According to harmonic transition-state theory on RPBE//rev-vdW-DF2, the reaction Mo(PhEt)2* → Mo(PhEt)* + PhEt* on Mo(110) precovered with 4.6 O per nm² (1.75 nm² cell, PhEt: ethylbenzene) (remark: the path may rise further; any barrier to entering the layer is left out; only an estimate, as no saddle converged; may be too fast, as any rise to the separated fragments isn't counted) has a log10 of the reaction probability per collision from the gas (300 °C, if the layer doesn't block it) of -18.5. At the DD-r2SCAN + one-dimensional multiphonon theory with HSE06 coupling level, a La–vacancy defect pair (La_Al–V_O) in corundum (Al₂O₃) (net spin 1 μB at charge -1 and 0 μB at charge -2) (remark: the spin is unsure; a lower electronic state was found; depends on where the coupling is taken; such values missed their lab check badly, and real capture can be far faster) shows a direct multiphonon capture cross-section at 300 K (electron capture at charge -1) of 1.1e-17 cm². At the r2SCAN on HSE06 geometries level, a Hf–O defect pair (Hf_Y–Oᵢ) in bixbyite O₃Y₂ (charge 0, spin 1/2, on the Y site with 6 O at a mean 2.28 Å, about C1 symmetry, nucleus: O with 1 Hf at 2.11 Å, 1 O at 2.16 Å and 3 Y at 2.29 to 2.52 Å, part of the defect and with the most spin) (remark: this charge is never the stable one) shows a quadrupole coupling eQVzz/h of ¹⁷O of -9.86 MHz and a net spin on the atom (in its Voronoi cell) of 0.567 electrons. At the r2SCAN ΔSCF level, a Ti–vacancy defect pair (Ti_Si–V_N) in beta-N₄Si₃ (P6₃/m, No. 176) (charge +3, on the N site with 3 Si at 1.73 Å, atom: Si with 3 N at 1.66 Å, 2.4 Å from the defect) (remark: such values missed their lab check; the frozen core may make Si's shifts 10 to 20% too large) shows a core-level Si 2p binding-energy shift (relative to the perfect crystal) of 2.06 eV, an initial-state part of the Si 2p shift (relative to the perfect crystal) of 2.16 eV and a final-state (screening) part of the Si 2p shift (relative to the perfect crystal) of -0.10 eV. According to HSE06 on r2SCAN geometries, an extra Rh atom in amorphous TiSi2O6 (charge +2, Fermi level at mid-gap, mean over cells' lowest sites) (remark: not checked against measurements; a learned potential made the glass) has a solution energy (against a free Rh atom) of -2.64 eV. At the r²SCAN level, a Ga atom (bonded to 5 O; to 6 O without the defect; 2.18 Å from the defect) at an O vacancy holding one H (charge -1; as H on metal; the missing O was bonded to 1 In, 1 Ga and 2 Zn; nearest metals Zn at 1.9 Å, Zn at 2.0 Å, Ga at 2.2 Å, In at 2.2 Å and Ga at 3.4 Å) in amorphous In-Ga-Zn-O (In:Ga:Zn = 1:4:1) (remark: not checked against measurements; a learned potential made the glass; metals trap two of the electrons, and in HSE06 such forms are almost never as stable as charge +1; includes a lasting rearrangement of the glass; without the cell's charged background, about 0.2 eV higher per unit of positive charge; with the core hole its sign may differ) shows an initial-state Ga 1s binding-energy shift (relative to its element's mean in the defect-free film) of 0.37 eV and an initial-state Ga 1s binding-energy shift (relative to the same atom without the defect) of 0.02 eV. According to DD-PBE0 on HSE06 geometries, a Pt-on-Si substitution (Pt_Si) in zincblende CSi (3C polytype, charge -1, spin 3/2, about Td symmetry, nucleus: Pt with 4 C at 2.07 Å, part of the defect and with the most spin) has a net spin on the atom (in its Voronoi cell) of 0.841 electrons. At the HSE06 on r2SCAN geometries level, a Zn atom (bonded to 4 O; 3.86 Å from the defect) at interstitial H (charge -1; as a hydroxyl; nearest metals Zn at 2.2 Å, Zn at 2.3 Å, Zn at 2.4 Å, Zn at 2.5 Å and Zn at 2.8 Å) in non-crystalline Ga-Zn oxide of metal composition Ga:Zn = 1:1 (remark: such values missed their lab check; a learned potential made the glass; metals trap two of the electrons; includes a lasting rearrangement of the glass) shows a quadrupole coupling C_Q of ⁶⁷Zn of -18.6 MHz. At the HSE06 on r2SCAN geometries level, an O atom (bonded to 4 Zn at 1.91 to 2.03 Å) in amorphous In-Zn oxide (In:Zn = 1:5) (defect-free, quenched sample 3) (remark: such values missed their lab check; a learned potential made the glass) shows a quadrupole coupling C_Q of ¹⁷O of -2.69 MHz. At the r²SCAN level, a single oxygen vacancy near the interface between (100)-oriented orthorhombic Hf₀.₅Zr₀.₅O₂ and the amorphous SiO₂ beneath it (1.9 Å into the amorphous SiO2 from interface 1) (remark: one site in one model; a metastable level in HSE06; the defect moves or rebonds away from this site; a nearby site is lower; a lower state of another sort isn't counted; the same calculation in HSE06 missed its lab check) shows a transition level above valence band of orthorhombic Hf0.5Zr0.5O2 (+2/+1) of 2.37 eV. At the DD-PBE0 on HSE06 geometries level, a Ti-on-Ga substitution (Ti_Ga) in beta-Ga₂O₃ (C2/m, No. 12) (charge 0, spin 1/2, on the Ga site with 6 O at a mean 2.00 Å, about Cs symmetry, nucleus: Ga with 6 O at 1.93 to 2.07 Å, 3.07 Å from the atom with the most spin, mean of 2 alike) shows a net spin on the atom (in its Voronoi cell) of 0.006 electrons. According to r2SCAN molecular dynamics, the recoil ejection of GeCl from the surface of Si₀.₅Ge₀.₅(100)-(2×1):H, one H per dimer atom, with an Cl areal density of 6.5 nm⁻² replacing H (kick along the outward normal to the group GeCl as a whole, which has 3 Ge-Si bonds to the surface and whose Ge lies 2.09 Å below the highest atom, 1.22 nm² cell at 0 K) (remark: not checked against measurements; the threshold for a recoil of one of its atoms alone could be quite different) has a threshold recoil energy of 7.82 eV and a ratio of the threshold recoil energy to the frozen-atom removal energy of 1.44. At the r²SCAN level, a Cu–Ga defect pair (Cu_Ga–Ga_As) in ZB AsGa (charge -2, atom: As with 1 Cu at 2.33 Å and 3 Ga at 2.43 to 2.45 Å, 2.3 Å from the defect) shows a Bader charge of As (ground state) of -0.61 e and a change in the Bader charge of As (from the perfect crystal) of 0.06 e. According to ωB97X-D3(BJ), gaseous CoCp(thf)⁻ (quartet, in loosely held pieces, anion of: (cyclopentadienyl)(tetrahydrofuran)cobalt) (remark: the ion is at best metastable) has a zero-point energy of 5.454 eV. According to harmonic transition-state theory on r2SCAN+rVV10//rev-vdW-DF2, CH₃CH₂I* → CH₃CHI* + H*, Ru(0001), 1.9 chd nm⁻² precoverage (1.59 nm² cell, chd: 1,3-cyclohexadiene) (remark: the same calculation in rev-vdW-DF2 missed its lab check on clean surfaces' barriers; any barrier to entering the layer is left out; only an estimate, as no saddle converged; further bonds break past the saddle) has a log10 of the reaction probability per collision from the gas (300 °C, if the layer doesn't block it) of -3.8. At the r2SCAN-D4/SMD//B3LYP-D4 level, aqueous cleavage of the Hf-O bond in Hf(OH)₃-OZr(OH)₃ (cluster model of doped or mixed HfO₂) by HF₂⁻ (3 further explicit waters, etchant at 1 mol/L, a path on which the metal first binds the new group) (remark: this method missed its lab check; includes the metal's uptake of water; the metal may hold too few waters; forms with a further bridge, which can be much lower, were left out) shows a Gibbs energy of the first transition state relative to the separated reactants (Hf-F forms and H transfer, 25 °C) of -58.9 kJ/mol, a Gibbs energy of the first intermediate relative to the separated reactants (with the bond whole and a new group other than water on the metal, 25 °C) of -128.4 kJ/mol, a Gibbs energy of the second transition state relative to the separated reactants (Hf-F forms, 25 °C) of -97.9 kJ/mol, a Gibbs energy of the second intermediate relative to the separated reactants (with the bond whole and a new group other than water on the metal, 25 °C) of -163.9 kJ/mol and a Gibbs energy of the third transition state relative to the separated reactants (Hf-O breaks, 25 °C) of -115.1 kJ/mol.